compound & symmetry & system & functional & remark & result \\
\hline
O vacancy occupied by a single H atom in amorphous In-Ga-Zn-O (In:Ga:Zn = 1:1:4) & - & q = -1, H–Ga = 1.61 Å, H–Zn = 1.80 Å, nearest O at 2.78 Å from H & r2SCAN & a learned potential made the glass; this method's wavenumbers just missed their lab check & top harmonic frequency among the H vibrations 1725 cm-1; QTAIM charge of H -0.47 e \\
Cl on O's site in amorphous In-Ga-Zn oxide (In:Ga:Zn = 2:1:1) & - & at an O site originally bonded to Zn at 1.99 Å, Zn at 2.02 Å, In at 2.15 Å, In at 2.17 Å, Fermi level at the conduction band minimum, against ½Cl2 and ½O2 & HSE06 & a learned potential made the glass; not checked against measurements; one site in one model; includes a lasting rearrangement of the glass & formation energy of the defect in the -1 charge state 2.62 eV \\
the gas-phase dissociative ionization e⁻ + InMe(OMe) → In(OMe) + CH3⁺ + 2 e⁻ & - & - & r2SCAN-D4//ωB97X-D3(BJ) & not checked against measurements & thermochemical threshold at 0 K 10.79 eV \\
amorphous InGaZnO$_4$ surface at a coverage of 6.9 OH per nm² & - & Al atom (in CH3Al; bonded to C, and to 3 O of the surface) of the adsorbed product of the step O-H* + O-AlMe2* → (O)2AlMe* + CH4 (earlier: AlMe3 monomer binds at O-H and loses Me as CH4), 0.86 nm⁻² coverage & r2SCAN ΔSCF on r2SCAN+rVV10 geometries & not checked against measurements; one small patch, and a learned potential made the glass; the surface is metastable, as it has a lower form; the product may have lower forms & XPS chemical shift of Al 2p3/2 with respect to Al bound to 3 C in gaseous trimethylaluminium -1.16 eV; initial-state part of the Al 2p3/2 shift (relative to Al bonded to 3 C in gaseous AlMe3) 0.02 eV; final-state (screening) part of the Al 2p3/2 shift (relative to Al bonded to 3 C in gaseous AlMe3) -1.18 eV \\
TiSi & Pnma & O trapped at a vacancy of Si, O next to 5 Ti & r2SCAN & - & shortest O-Ti interatomic distance 1.89 Å; distance from O to the nearest ideal Si lattice site (vacant) 0.80 Å \\
aqueous cleavage of the Si-O bond of SiF3-OGe(OH)3 (a cluster model of SiGe's oxide) by water (helped by H3PO4) & - & microsolvated by 3 extra waters, 1 mol/L etchant, associative route & r2SCAN-D4/SMD//B3LYP-D4 & this method missed its lab check; in ωB97M-V/SMD it lies below a neighboring minimum, so is no barrier from that side & Gibbs free energy of TS5 (H transfer) relative to the separated reactants at 25 °C 16.2 kJ mol⁻¹; G(TS6, Si-O breaking) − G(separated reactants) at 25 °C 20.6 kJ mol⁻¹ \\
the sublimation Al2(C6H12NO)2(Me)4(s) → Al2(C6H12NO)2(Me)4(g) (C6H12NO has SMILES CC([O-])=NC(C)(C)C) & - & molecular crystal, space group C2 & r2SCAN-D4//rev-vdW-DF2 & the same calculation in rev-vdW-DF2 missed its lab check on differences between like compounds & static sublimation energy without vibrational contributions 122.4 kJ mol⁻¹; solid-to-gas enthalpy change at 298 K 116.7 kJ mol⁻¹; D4 vdW part of the vibrationless sublimation energy 78.1 kJ mol⁻¹ \\
gas-phase reaction La(NHMe)3 → LaH(NHMe)2 + HN=CH2 & - & - & transition-state theory on ωB97M(2)//PBE0-D3(BJ) & not checked against measurements; the saddle lies below the separated products & log10(k∞/s⁻¹) at 200 °C -3.9; log10(k∞/s⁻¹) at 300 °C 0.0; log10(k∞/s⁻¹) at 400 °C 2.8 \\
HfZrO4 & Pc & Pt on Hf's site, net spin 1 μB at charge -1 and 0 μB at charge -2, in a metastable form at charge -1 & DD-r2SCAN & the host also self-traps holes; such barriers missed their lab check, and real ones can be far lower & Marcus barrier for hole capture in charge state -2 0.31 eV \\
1T-HfS2 & P-3m1 & interstitial Ta & r2SCAN+rVV10 with HSE06 band edges & a lower state may be missing; not converged with the cell's size; spin-orbit coupling matters here, and is left out; less sure for a partly filled d or f shell; a charge may not be stable & (4+/3+) transition level above the valence band 0.59 eV; (4+/3+) transition level below the conduction band 1.26 eV \\
deprotonation of [MoO(OH)$_3$(H$_2$O)] to [MoO(OH)$_4$]⁻ and H⁺ in aqueous solution & - & - & PBE0-D3(BJ)/SMD//B3LYP-D4 with 12 explicit outer waters & the same calculation in ωB97M-V/SMD missed its lab check; the method's mean absolute error on like measurements is 2.2 log units & acid dissociation exponent at 25 °C 3.8 \\
a-InGaZnO (In:Ga:Zn = 3:1:1) & - & Ga atom (bonded to 5 O at 1.84 to 2.13 Å), quenched sample no. 1, free of defects & LAK on r2SCAN geometries & such values missed their lab check; a learned potential made the glass & ⁷¹Ga quadrupole coupling constant (C_Q) -15.1 MHz \\